Computed values

## magnesiochromite (magnesium chromite)
r2SCAN+U results
energy of the cheapest swap of two unlike atoms: 2.03 eV

## SnRuMn₂ (space group I4̄m2)
r²SCAN results
energy of the cheapest swap of two unlike atoms: 1.14 eV

## CaPoO₃ (space group Pnma)
r²SCAN results
energy of the cheapest swap of two unlike atoms: 1.63 eV

## Ba2SnAs4 (space group I-42d), elements: metals
r²SCAN results
energy of the cheapest swap of two unlike atoms: 1.07 eV

## TaGaCs₂Se₄S (space group C2), elements: metals
r2SCAN+rVV10 results
energy of the cheapest swap of two unlike atoms: 1.65 eV

## TaAgRb₂O₄ (space group P4/mmm), elements: metals
r²SCAN results
energy of the cheapest swap of two unlike atoms: 2.12 eV

## MnWB (space group Pnma), elements: metals
r²SCAN results
energy of the cheapest swap of two unlike atoms: 1.85 eV

## Y3Cu5 (space group Pnma), elements: metals
r²SCAN results
energy of the cheapest swap of two unlike atoms: 1.71 eV

## trilithium tantalate (space group C2/m), elements: metals
r²SCAN results
energy of the cheapest swap of two unlike atoms: 1.54 eV

## Sn₂₃La₃₂ (space group I4̄), elements: metals
r²SCAN results
energy of the cheapest swap of two unlike atoms: 3.37 eV

## platinum diarsenide (space group Pa3̄), elements: metals
r2SCAN+rVV10 results
energy of the cheapest swap of two unlike atoms: 4.57 eV

## Cu₂KAsS₄ (space group P3₁21), elements: metals
HSE06 results
energy of the cheapest swap of two unlike atoms: 1.33 eV

## Co₇Sc₄Ge₆ (space group Im3̄m), elements: metals
r²SCAN results
energy of the cheapest swap of two unlike atoms: 1.90 eV

## IrHo₃ (space group Pnma), elements: metals
r²SCAN results
energy of the cheapest swap of two unlike atoms: 4.25 eV

## ScRhSi (space group Pnma), elements: metals
r²SCAN results
energy of the cheapest swap of two unlike atoms: 2.85 eV

## Rh₂BaSb₂ (space group Pnma)
r2SCAN+rVV10 results
remark: another defect is cheaper
energy of the cheapest swap of two unlike atoms: 3.92 eV

## TiSc₂O₅ (space group P2₁/m)
HSE06 results
energy of the cheapest swap of two unlike atoms: 0.21 eV

## ε-FeSi (space group P213)
r²SCAN results
energy of the cheapest swap of two unlike atoms: 2.26 eV

## Ag4TeSe5 (space group I4/m)
r²SCAN results
energy of the cheapest swap of two unlike atoms: 0.35 eV

## La₂GeSe (space group I4₁/amd), elements: metals
r²SCAN results
energy of the cheapest swap of two unlike atoms: 8.19 eV

## ReKN₂ (space group P6₃/mmc), elements: metals
r²SCAN results
energy of the cheapest swap of two unlike atoms: 11.87 eV

## AuLi₃ (space group Fm3̄m), elements: metals
r²SCAN results
energy of the cheapest swap of two unlike atoms: 0.72 eV

## PtSrO₃ (space group Pnma), elements: metals
r2SCAN+rVV10 results
energy of the cheapest swap of two unlike atoms: 3.44 eV

## Co2ZrAl (space group Fm-3m), elements: metals
r²SCAN results
energy of the cheapest swap of two unlike atoms: 2.13 eV

## LiNiVO4 (space group Imma)
r2SCAN+U results
energy of the cheapest swap of two unlike atoms: 0.14 eV

## OsSi₂P₄ (space group P1)
r²SCAN results
energy of the cheapest swap of two unlike atoms: 3.06 eV

## ZrLa₃Sb₅ (space group P6₃/mcm), elements: metals
r2SCAN+rVV10 results
energy of the cheapest swap of two unlike atoms: 2.67 eV

## AgSrAs (space group P6₃/mmc), elements: metals
r²SCAN results
remark: another defect is cheaper
energy of the cheapest swap of two unlike atoms: 2.39 eV

## GaCsPo₂ (space group I4/mcm), elements: metals
HSE06 results
remark: another defect is cheaper
energy of the cheapest swap of two unlike atoms: 3.08 eV

## GaKTe₂ (space group I4/mcm), elements: metals
r²SCAN results
energy of the cheapest swap of two unlike atoms: 3.15 eV

## FeTiSb (space group Pnma)
r²SCAN results
energy of the cheapest swap of two unlike atoms: 1.62 eV

## AuKTe (space group P6₃/mmc), elements: metals
r²SCAN results
remark: another defect is cheaper
energy of the cheapest swap of two unlike atoms: 2.23 eV